First-principles data

We ran r2SCAN on D022-TiGa3 (space group I4/mmm) and found that its E_form is -0.40 eV per atom.